DFT results

Q: What does a collision-limit estimate on PBE0-D3(BJ) give for the gas-phase reaction TaF5(NH2Me) → TaF5 + MeNH2 (remark: not checked against measurements)?
A: The upper-limit estimate of log10(k<sub>∞</sub> / s⁻¹) at T = 200 °C is 2.9, the upper-limit estimate of log10(k<sub>∞</sub> / s⁻¹) at T = 300 °C is 5.5 and the upper-limit estimate of log10(k<sub>∞</sub> / s⁻¹) at T = 400 °C is 7.3.

Q: What does a collision-limit estimate on ωB97M(2)//PBE0-D3(BJ) give for the gas-phase reaction YI → Y + I (remark: not checked against measurements)?
A: The upper-limit estimate of log10(k<sub>∞</sub> / s⁻¹) at T = 200 °C is -24.9, the upper-limit estimate of log10(k<sub>∞</sub> / s⁻¹) at T = 300 °C is -18.0 and the upper-limit estimate of log10(k<sub>∞</sub> / s⁻¹) at T = 400 °C is -13.1.

Q: What does a collision-limit estimate on ωB97M-V//PBE0-D3(BJ) give for the gas-phase reaction Sc(vinyl)Cl2 → ScCl2 + vinyl (remark: not checked against measurements)?
A: The upper-limit estimate of log10(k<sub>∞</sub> / s⁻¹) at T = 200 °C is -18.5, the upper-limit estimate of log10(k<sub>∞</sub> / s⁻¹) at T = 300 °C is -12.1 and the upper-limit estimate of log10(k<sub>∞</sub> / s⁻¹) at T = 400 °C is -7.5.

Task: estimate the a collision-limit estimate on PBE0-D3(BJ) result for the gas-phase reaction GaMe2(hfac) → GaMe2 + hfac (hfac: hexafluoroacetylacetonato) (remark: not checked against measurements).
Answer: upper-limit estimate of log10(k<sub>∞</sub> / s⁻¹) at T = 200 °C -30.6, upper-limit estimate of log10(k<sub>∞</sub> / s⁻¹) at T = 300 °C -21.6 and upper-limit estimate of log10(k<sub>∞</sub> / s⁻¹) at T = 400 °C -15.3

Q: What does a collision-limit estimate on PBE0-D3(BJ) give for the gas-phase reaction MoF4Cl → MoF3Cl + F (remark: not checked against measurements)?
A: The upper-limit estimate of log10(k<sub>∞</sub> / s⁻¹) at T = 200 °C is -23.0, the upper-limit estimate of log10(k<sub>∞</sub> / s⁻¹) at T = 300 °C is -16.0 and the upper-limit estimate of log10(k<sub>∞</sub> / s⁻¹) at T = 400 °C is -11.0.

Q: What does a collision-limit estimate on r2SCAN-D4//PBE0-D3(BJ) give for the gas-phase reaction Mo(NtBu)2(OEt)2 → Mo(NtBu)2(OEt) + OEt (remark: not checked against measurements)?
A: The upper-limit estimate of log10(k<sub>∞</sub> / s⁻¹) at T = 200 °C is -20.0, the upper-limit estimate of log10(k<sub>∞</sub> / s⁻¹) at T = 300 °C is -12.8 and the upper-limit estimate of log10(k<sub>∞</sub> / s⁻¹) at T = 400 °C is -7.7.

Task: estimate the a collision-limit estimate on ωB97M(2)//PBE0-D3(BJ) result for the gas-phase reaction [ZnFCl]2 → 2 ZnFCl (remark: not checked against measurements).
Answer: upper-limit estimate of log10(k<sub>∞</sub> / s⁻¹) at T = 200 °C 2.8, upper-limit estimate of log10(k<sub>∞</sub> / s⁻¹) at T = 300 °C 5.4 and upper-limit estimate of log10(k<sub>∞</sub> / s⁻¹) at T = 400 °C 7.2

Task: estimate the a collision-limit estimate on CCSD(T)//PBE0-D3(BJ) result for the gas-phase reaction TiCl3(NH2) → TiCl2(NH2) + Cl (remark: not checked against measurements).
Answer: upper-limit estimate of log10(k<sub>∞</sub> / s⁻¹) at T = 200 °C -26.3, upper-limit estimate of log10(k<sub>∞</sub> / s⁻¹) at T = 300 °C -18.8 and upper-limit estimate of log10(k<sub>∞</sub> / s⁻¹) at T = 400 °C -13.6

Task: estimate the a collision-limit estimate on ωB97M-V//PBE0-D3(BJ) result for the gas-phase reaction MoO2(OH)2 → MoO2(OH) + OH (remark: not checked against measurements).
Answer: upper-limit estimate of log10(k<sub>∞</sub> / s⁻¹) at T = 200 °C -30.2, upper-limit estimate of log10(k<sub>∞</sub> / s⁻¹) at T = 300 °C -21.7 and upper-limit estimate of log10(k<sub>∞</sub> / s⁻¹) at T = 400 °C -15.8

Task: estimate the a collision-limit estimate on ωB97M(2)//PBE0-D3(BJ) result for the gas-phase reaction Si(CF3)(OMe)3 → Si(OMe)3 + CF3 (remark: not checked against measurements).
Answer: upper-limit estimate of log10(k<sub>∞</sub> / s⁻¹) at T = 200 °C -24.0, upper-limit estimate of log10(k<sub>∞</sub> / s⁻¹) at T = 300 °C -16.4 and upper-limit estimate of log10(k<sub>∞</sub> / s⁻¹) at T = 400 °C -11.0

Task: estimate the a collision-limit estimate on r2SCAN-D4//PBE0-D3(BJ) result for the gas-phase reaction GaMe2(SiMe3) → GaMe2 + SiMe3 (remark: not checked against measurements).
Answer: upper-limit estimate of log10(k<sub>∞</sub> / s⁻¹) at T = 200 °C -11.3, upper-limit estimate of log10(k<sub>∞</sub> / s⁻¹) at T = 300 °C -6.2 and upper-limit estimate of log10(k<sub>∞</sub> / s⁻¹) at T = 400 °C -2.6

Q: What does a collision-limit estimate on r2SCAN-D4//PBE0-D3(BJ) give for the gas-phase reaction W(CO)5 → W(CO)4 + CO (remark: not checked against measurements)?
A: The upper-limit estimate of log10(k<sub>∞</sub> / s⁻¹) at T = 200 °C is -3.9, the upper-limit estimate of log10(k<sub>∞</sub> / s⁻¹) at T = 300 °C is 0.0 and the upper-limit estimate of log10(k<sub>∞</sub> / s⁻¹) at T = 400 °C is 2.7.